With r²SCAN, we obtain for Si/Sn co-doped tetragonal ZrO₂ (P42/nmc) with 3.12% Si and 3.12% Sn on the cation sites (stress-free, one quasi-random Zr30SiSnO64 cell) (remark: the same calculation in r2SCAN+rVV10 missed its lab check) a ΔE vs. Pca2_1 of -14.9 meV per formula unit.
Calculations on the ligand transfer F* + SiCl2(CH3)2 → Cl* + SiFCl(CH3)2, which hands Cl to a top Sc atom (originally bonded to 6 F) on ScF3(100) at its sixfold site (1.62 nm² cell) with rev-vdW-DF2//r2SCAN+rVV10 (remark: not checked against measurements) yield an energy of the lowest-energy bound state located relative to the separated reactants of -1.30 eV.
Calculations on the C–Mg complex (C(Si)–Mg(Si)) in 4H-SiC (on the hexagonal site of Si and the quasi-cubic site of Si, net spin 3 μB at charge +1 and 2 μB at charge 0) with DD-r2SCAN (remark: the spin is unsure; such values missed their lab check) yield an E(q = +1, Req of q = 0) − E(q = +1, Req of q = +1) of 0.32 eV, a dimensionless Huang–Rhys coupling constant S for the defect relaxing in charge state +1 from its charge 0 geometry of 5.1, an accepting-mode phonon energy ħΩ for charge state +1, along the +1/0 configuration coordinate of 53 meV, an E(q = 0, Req of q = +1) − E(q = 0, Req of q = 0) of 0.35 eV, a dimensionless Huang–Rhys coupling constant S for the defect relaxing in charge state 0 from its charge +1 geometry of 5.2 and an accepting-mode phonon energy ħΩ for charge state 0, along the +1/0 configuration coordinate of 59 meV.
Calculations on bulk InSb (F-43m) in which 3.12% of the antimony sites are occupied by sulfur (impurity density 4.5×10²⁰ cm⁻³) (periodic array of neutral dopants, at the undoped r2SCAN+rVV10 lattice, no spin-orbit coupling) with HSE06 on r2SCAN geometries (remark: this method missed its lab check) yield a calculated doping-induced band gap change between the host-like band edges of -0.172 eV.
Calculations on the C–In complex (C(Ge)–In(Ge)) in Ge (at the measured lattice, charge -1, atom: In with 1 C at 2.27 Å and 3 Ge at 2.60 to 2.61 Å, part of the defect) with r²SCAN yield an In Bader charge q (ground state) of 0.64 e.
Calculations on substitutional defect Al_Se in an unsupported 1T-PtSe₂ sheet one monolayer thick with HSE06 (remark: such sites, shapes and spins missed their lab check) yield a total spin moment, charge state -1 of 0.0 μ_B, a nearest-neighbor Al–Pt distance in charge state -1 of 2.34 Å and a Bader charge of the Al atom in charge state -1 of 2.04 e.
Calculations on a Sc atom occupying a Si lattice site (Sc(Si)) in sinoite (Si₂N₂O) (net spin 1 μB at charge 0 and 0 μB at charge -1) with r²SCAN (remark: from an extrapolated curve; such barriers missed their lab check, and real ones can be far lower) yield a classical hole trapping barrier from configuration-coordinate potential energy curves, defect charge -1 before capture of 0.01 eV and a Marcus barrier for hole capture in charge state -1 of 0.02 eV.
Calculations on an O atom (bonded to 4 Zn; 3.19 Å from the defect) at an O vacancy holding two H (charge +2; as one H on metal and a hydroxyl; the missing O was bonded to 4 Zn; nearest metals Zn at 1.9 Å, Zn at 1.9 Å, Zn at 2.1 Å, Zn at 3.2 Å and Zn at 3.4 Å) in a-InZnO (In:Zn = 1:3) with r²SCAN (remark: not checked against measurements; a learned potential made the glass; without the cell's charged background, about 0.2 eV higher per unit of positive charge; with the core hole its sign may differ) yield an O 1s BE shift (initial state only) vs. mean O BE of the defect-free film of 1.12 eV and an initial-state ΔBE(O 1s) vs. the same atom without the defect of 0.94 eV.
With LDA, we obtain for perovskite CaTiO₃:Pb (1 Pb_Ca per 8 f.u.) (stress-free, space group Pm, pseudocubic axes a ≤ b ≤ c, single domain at 0 K and fixed strain) (remark: the same calculation in r2SCAN+rVV10 missed its lab check; the perovskite cell's tilts and polarity may come from its cation order; the cell is polar, so this may be a frozen ferroelectric's response; r2SCAN+rVV10 overestimates undoped CaTiO3's permittivity) a minimum eigenvalue of the total (electronic + ionic) dielectric tensor of 159, a middle eigenvalue of the static dielectric tensor of 213 and a static relative permittivity εr (maximum principal value) of 303.
Calculations on a C atom (bonded to H and 2 C; one of 4 alike) of intact adsorbed MgCp2 on amorphous SiO₂ surface with OH at an areal density of 4.1 nm⁻² (coverage 0.69 per nm²) with HSE06 ΔSCF on r2SCAN+rVV10 geometries (remark: not checked against measurements; one small patch, and a learned potential made the glass; the surface is metastable, as it has a lower form; partly dissociated, with a bond stretched by over 18%) yield a C 1s BE shift from Cp2Mg vapor (reference atom: C bonded to H, 2 C and Mg) of -0.95 eV.
Calculations on an O atom (bonded to 3 In at 2.04 to 2.12 Å) in amorphous In-Zn oxide (In:Zn = 5:1) (defect-free, quenched sample 3) with r2SCAN with semicore states (remark: such values missed their lab check; a learned potential made the glass) yield a ¹⁷O C_Q of 4.70 MHz.
With r²SCAN, we obtain for an O atom (bonded to 1 Ga and 3 Zn; 2.89 Å from the defect) at interstitial H (charge +1; as a hydroxyl; nearest metals Zn at 2.4 Å, Zn at 2.4 Å, Zn at 2.4 Å, Zn at 2.7 Å and Ga at 2.7 Å) in a-GaZnO (Ga:Zn = 1:1) (remark: such values missed their lab check; a learned potential made the glass) a ¹⁷O C_Q of 3.61 MHz and an electric field gradient asymmetry parameter of 0.72.
With PBEsol on rescaled r2SCAN geometries, we obtain for vacancy-trapped argon in Pt [Fm3̄m] (Ar next to 12 Pt, including the vacancy's formation, Ar taken from Ar gas) (remark: not checked against measurements; run without spin, though r2SCAN would give the crystal moments) a dissolution energy neglecting zero-point vibrations of 5.76 eV and an E_sol incl. r2SCAN ZPE of 5.80 eV.
With ωB97M-V/SMD//B3LYP-D4, we obtain for the oxidation of the Si–Ge bond in the SiGe cluster model Si(OH)₃-Ge(SiH₃)₃ by HO₂⁻ in water (3 further explicit waters, etchant at 1 mol/L, multistep oxidation) (remark: this method missed its lab check; the change with temperature is unreliable; another path, with a much lower barrier, may be taken instead; ωB97M-V's barriers for Ge and SiGe are far above those from measured etch rates) an activation free energy at 80 °C (largest rise from the reactants or any earlier minimum) of 47.6 kJ mol⁻¹ and a log10 of the Eyring rate constant per bond (s⁻¹) at 80 °C and 1 M etchant of 5.8.
Calculations on a Cl atom (bonded to 3 Au of the surface) of the adsorbed product of the step MoO2Cl2 → MoO2Cl* + Cl* on pristine Au(111) (coverage 0.86 per nm²) with r2SCAN on r2SCAN+rVV10 geometries (remark: the real surface's full reconstruction is left out; the product may have lower forms) yield a ground-state q_Bader(Cl) of -0.41 e, a Bader charge of Cl with the core hole (hole charge included) of 0.03 e and an increase in the adsorbate's Bader electron population with the core hole (an overestimate of the charge transfer) of 0.61.
With rev-vdW-DF2, we obtain for the band of the symmetric Si-C stretch of CH3 bonded to Si (mixed with the symmetric Si-O stretch of O bonded to two Si; one mode per cell) at the reacting site after the step O-H* + SiMe3(NMe2) → O-SiMe3* + HNMe2 on silicon (111) surface terminated with one OH group per outermost atom (1.2 nm² cell) (remark: an idealized termination; the product may have lower forms) a wave number (harmonic) of 632 cm^-1.
Calculations on As on N's site in wurtzite AlN [P63mc] (net spin 1 μB at charge +3 and 2 μB at charge +2) with HSE06 (remark: the spin is unsure; a lower electronic state was found; one vibration describes it poorly; such barriers missed their lab check, and real ones can be far lower) yield a classical hole trapping barrier from configuration-coordinate potential energy curves, defect charge +2 before capture of 0.43 eV.
Calculations on the etch step CH3Cl(g) → CH3 (on 1 P) + Cl (on 1 In) (CH3Cl breaking its C-Cl bond) on bare InP(110) (1.47 nm² cell) with HSE06-D3(BJ)//r2SCAN+rVV10 (remark: not checked against measurements) yield an intrinsic barrier from the adsorbed state of 0.67 eV, a transition-state energy vs. reactants at infinite separation of 0.04 eV and a reverse reaction barrier of 1.92 eV.
Calculations on a primary knock-on gallium atom in GaN [P6₃mc] (wurtzite structure, bonded to 4 N, 192-atom cell at 0 K, kicked along [0.78 0.11 -0.89 -1], 52° from pointing at a bonded neighbour, on a line that passes 1.1 Å from the Ga atom 4.4 Å ahead, one trajectory after a recoil of 29.7 eV) with PBEsol on r2SCAN geometries (remark: not checked against measurements) yield a maximum potential energy along the trajectory relative to the perfect crystal of 21.78 eV.
Calculations on the reaction Ru(EtCp)(dmpd)* → Ru(cyclo[C(CHCH3)CHCHCHCH])(dmpd)* + H* on Ru(0001) (dmpd: 2,4-dimethylpentadienyl) with harmonic transition-state theory on optB88-vdW//rev-vdW-DF2 (remark: the same calculation in rev-vdW-DF2 missed its lab check on barriers; an adsorbate's ring lies on the surface, and has nearly left its metal) yield a log10 of the reverse rate coefficient in s⁻¹ per surface site at 300 °C, for unit coverages of the reacting species of -12.3.
With HISS, we obtain for a vacancy of As next to interstitial H in zinc-blende GaAs [F-43m] (net spin 0 μB at charge 0 and 1 μB at charge -1, in a metastable form at charge 0 and -1) (remark: one charge is never the lowest (negative U); from an extrapolated curve; such values missed their lab check) an E(q = -1, Req of q = 0) − E(q = -1, Req of q = -1) of 0.51 eV and a dimensionless Huang–Rhys coupling constant S for the defect relaxing in charge state -1 from its charge 0 geometry of 36.
With rev-vdW-DF2, we obtain for SiH₂I₂* → SiHI₂* + H* on δ-Ni₂Si(100) (b < a < c), Ni-terminated, 5.7 I nm⁻² precoverage (1.05 nm² cell) (remark: this method missed its lab check on clean surfaces' barriers; an adsorbed state may be short-lived) an Ea from the adsorbed reactant of 0.22 eV.
With r2SCAN+rVV10//rev-vdW-DF2, we obtain for IrCp(CO)2 adsorbed on Ir(111) precovered with 5.6 NH per nm² (1.61 nm² cell) (remark: the same calculation in rev-vdW-DF2 missed its lab check on clean surfaces; the layer rearranges into a lower form than its reference; an adsorbate's ring lies on the surface, and has nearly left its metal; the layer has a lower arrangement that the search missed; the search may have missed a lower arrangement of the layer; it binds differently on the clean surface) a change in E_ads with respect to the pristine surface (positive = less strongly bound) of 1.15 eV.
Calculations on gaseous Ti(NMe2)2(SMe) (name: bis(dimethylamido)(methanethiolato)titanium) with ωB97M-V//ωB97X-D3(BJ) (remark: not checked against measurements) yield an adiabatic EA of 0.57 eV.